hexagonal Ni3N (space group P6_322), P_{N} center, 1/6 substitution
functional: hybrid DFT (HSE06)
density of states within about 0.4 eV of the Fermi level: 0.358 states/eV per atom

Cs2PdI2Br4 (space group I4/mmm), S substituting for Br, 1 in 16
functional: hybrid DFT (HSE06)
calculated widest gap near the Fermi level: 1.109 eV
calculated gap between filled and empty levels: 1.109 eV
net spin moment of the cell: 1 μB
largest spin moment on one atom: 0.529 μB

Al5As3Sb2 (space group R3m), P substituting for As (site 1 of 3), 1 in 21
functional: DFT (PBEsol)
substitution energy: -0.1 eV

NaAg2Cl3 (space group I4/mmm), (100) surface, 7.8 Å film
functional: hybrid DFT (HSE06)
mean distance to the nearest neighbour: 2.674 Å
distance between the film's outermost nuclei: 6.214 Å
shortest distance between two atoms: 2.606 Å

monoclinic Ba4PtAg2(110) surface (space group C2/m), 13.5 Å thick film
functional: HSE12s
calculated band gap: 0.0 eV

monoclinic CdPSe2S (space group C2/m), 2D form, thickness 1 layer
functional: DFT-LDA
mean electron mass: 0.20 m_e

Mg4Pt2Ga3 (space group C2/m), (110) surface, 8.1 Å film
functional: WC
work function: 3.8 eV

Cu5Al, (10-10) film, about 8 Å thick ({11-20} on the underlying hexagonal axes), with Ag for the outermost Cu
functional: hybrid DFT (HSE06)
density of states within about 0.2 eV of the Fermi level: 0.258 states/eV per atom